DFT results

* CuTiSn [P63mc]: DFT-r2SCAN c-axis resistivity scaling figure of merit (ρ0λ) 10.71 10⁻¹⁶ Ω m²
* tetragonal Ga2ZnAuSr [#119]: DFT-r2SCAN c-axis resistivity scaling figure of merit (ρ0λ) 12.96 10⁻¹⁶ Ω m²